First-principles data

Crystal, Symmetry, Case, Theory, Remark, Result, experiment
Co5CuPt2, P3m1, -, r²SCAN, -, density of states within about 0.2 eV of the Fermi level 0.752 states/eV per atom; spin polarisation near the Fermi level -62.10 %; largest spin moment on one atom 2.061 μB, -
GaSnV6, Pm-3, spins ferromagnetic, SCAN, -, density of states within about 0.2 eV of the Fermi level 1.103 states/eV per atom; spin polarisation near the Fermi level -47.55 %; largest spin moment on one atom 0.385 μB, -
AgGa4, P-6m2, -, GGA-PBEsol, -, density of states within about 0.2 eV of the Fermi level 0.330 states/eV per atom, -
La2CoNi, R3m, at 6 GPa, WC, -, density of states within about 0.2 eV of the Fermi level 1.210 states/eV per atom, -
Ga3PSb2, P3m1, on the lattice of In3PSb2, r²SCAN, -, density of states within about 0.2 eV of the Fermi level 0.061 states/eV per atom, -
δ′-LiAl3, Pm-3m, +1.5% uniaxial strain along [111], PBE+D3, -, "density of states within about 0.2 eV of the Fermi level 0.311 states/eV per atom; mean Fermi velocity 11.91 10⁵ m/s; energy relative to the unstrained cell 0.935 meV/atom; uniaxial stress, positive in tension 1.433 GPa", -
Al5PtTi2, P2, on the lattice of Ti2NiAl5, PW91, -, density of states within about 0.2 eV of the Fermi level 0.560 states/eV per atom, -
bct Sn, I4/mmm, "-3.6% uniaxial strain along [100], other dimensions held", SCAN, -, "density of states within about 0.2 eV of the Fermi level 0.499 states/eV per atom; mean Fermi velocity 16.25 10⁵ m/s; uniaxial stress, positive in tension -2.970 GPa", -
Co3Fe2Ni3, P-4m2, -, GGA-PBEsol, -, density of states within about 0.2 eV of the Fermi level 0.760 states/eV per atom; spin polarisation near the Fermi level -53.60 %; largest spin moment on one atom 2.678 μB, -
Au2Hf, I4/mmm, at 4 GPa, GGA-PBEsol, -, density of states within about 0.2 eV of the Fermi level 0.463 states/eV per atom; mean Fermi velocity 3.066 10⁵ m/s, -
MgCu2, Fd-3m, at 10 GPa, GGA-PBEsol, -, density of states within about 0.2 eV of the Fermi level 0.407 states/eV per atom; melting point 1391 K, "MgCu2 (Fd-3m) at ambient pressure: melting point = 819 °C, or 1092 K (thermal analysis)"
AgW2, Fmmm, -, SCAN, -, density of states within about 0.2 eV of the Fermi level 0.674 states/eV per atom; mean Fermi velocity 5.353 10⁵ m/s, -
ZrTiSi2, Pmn21, -3% uniaxial strain along [001], GGA-PBEsol, -, "density of states within about 0.2 eV of the Fermi level 0.278 states/eV per atom; energy relative to the unstrained cell 13.49 meV/atom; uniaxial stress, positive in tension -8.751 GPa", -
MoNbP3Ta, P3m1, +2% biaxial strain in the (0001) plane, GGA-PBEsol, -, "density of states within about 0.2 eV of the Fermi level 0.361 states/eV per atom; energy relative to the unstrained cell 10.37 meV/atom; mean in-plane stress, positive in tension 5.666 GPa", -
AlB3N2P2, P3m1, at 1 GPa, RPBE, -, density of states within about 0.2 eV of the Fermi level 0.160 states/eV per atom, -
Ga2NP, P3m1, -, DFT-LDA, -, density of states within about 0.2 eV of the Fermi level 0.083 states/eV per atom, -
CoCuPt, P3m1, -, GGA-PBEsol, -, density of states within about 0.2 eV of the Fermi level 0.918 states/eV per atom; mean Fermi velocity 3.708 10⁵ m/s; spin polarisation near the Fermi level -62.20 %; largest spin moment on one atom 1.761 μB, -
HfPtS2Te2, -, "sheet, +0.75% uniaxial strain along a shortest lattice vector", GGA-PBEsol, doubtful, density of states within about 0.2 eV of the Fermi level 0.285 states/eV per atom, -
FeNi2Pt, P3m1, -, GGA-PBEsol, -, density of states within about 0.2 eV of the Fermi level 1.219 states/eV per atom; mean Fermi velocity 2.529 10⁵ m/s; spin polarisation near the Fermi level -69.19 %; largest spin moment on one atom 2.769 μB, -
AlGa2PSb2, P3m1, +2.25% biaxial strain in the (0001) plane, r2SCAN+rVV10, -, density of states within about 0.2 eV of the Fermi level 0.039 states/eV per atom, -
GeTa, F-43m, -, revPBE, -, density of states within about 0.2 eV of the Fermi level 0.862 states/eV per atom; mean Fermi velocity 3.611 10⁵ m/s, -
C5Ta4W, R-3m, -, WC, -, density of states within about 0.2 eV of the Fermi level 0.348 states/eV per atom, -
Al5CuTaW, P4/mmm, -, GGA-PBEsol, -, density of states within about 0.2 eV of the Fermi level 0.382 states/eV per atom, -
anti-NiAs-type niobium mononitride, -, -, GGA-PBE, -, density of states within about 0.2 eV of the Fermi level 0.197 states/eV per atom; mean Fermi velocity 4.758 10⁵ m/s, -
Pt3Al, Pm-3m, -, GGA-PBEsol, -, density of states within about 0.2 eV of the Fermi level 0.673 states/eV per atom; mean Fermi velocity 3.847 10⁵ m/s, -
Zr2VRu3Si3, Amm2, -, GGA-PBE, -, density of states within about 0.2 eV of the Fermi level 0.617 states/eV per atom; spin polarisation near the Fermi level 16.66 %; largest spin moment on one atom 0.916 μB, -
Au, Im-3m, -, WC, doubtful, density of states within about 0.2 eV of the Fermi level 0.281 states/eV per atom, -
awaruite (FeNi3), -, -, r²SCAN, -, density of states within about 0.2 eV of the Fermi level 0.589 states/eV per atom; spin polarisation near the Fermi level -57.29 %; largest spin moment on one atom 3.141 μB, "ordered moment = 2.97 μB (Cu3Au type (L1_2), for Fe, 298 K, neutron diffraction and magnetization)"
TaP (tantalum monophosphide), P-6m2, on the lattice of MoP, PW91, -, density of states within about 0.2 eV of the Fermi level 0.159 states/eV per atom, -
AsBiGePb, R3m, +0.75% biaxial strain in the (10-10) plane, r²SCAN, -, density of states within about 0.2 eV of the Fermi level 0.335 states/eV per atom; mean Fermi velocity 10.30 10⁵ m/s, -
C2Zr3, P63/mmc, on the lattice of Ta3C2, GGA-PBEsol, -, density of states within about 0.2 eV of the Fermi level 0.153 states/eV per atom, -
HSbTe3, R-3, -, WC, -, density of states within about 0.2 eV of the Fermi level 0.484 states/eV per atom, -